DFT results

When one Hf atom on a free-standing pristine HfSe₂ monolayer with the octahedral 1T structure (at the transition state for passing through) is calculated with r2SCAN+rVV10 (remark: the spin state depends on the k-mesh), the Hirshfeld magnetic moment of Hf is 0.42 Bohr magnetons and the net spin magnetization is 0 Bohr magnetons.

We ran r2SCAN+rVV10 on one Hf atom on a free-standing pristine ZrS₂ monolayer with the octahedral 1T structure (at the transition state for passing through) (remark: the spin state depends on the k-mesh) and found that its Hirshfeld magnetic moment of Hf is 0.08 Bohr magnetons and its net spin magnetization is 2 Bohr magnetons.